Computed values

Crystal, Case, Functional, Remark, Reverse activation barrier from the separately adsorbed products [eV]
splitting of CH3* into CH2* and H* on the (110) face of molybdenum already carrying 7.1 CH3 per square nanometer, A = 1.12 nm², r2SCAN+rVV10//rev-vdW-DF2, "the same calculation in rev-vdW-DF2 missed its lab check on clean surfaces' barriers; the layer rearranges into a higher form than its reference, and a lower one may exist", 1.09
surface step H2* + O* → OH* + H* on an Ru(0001) slab carrying 11.8 preadsorbed O atoms per nm², A = 1.02 nm², rev-vdW-DF2, this method missed its lab check on clean surfaces' barriers, 1.48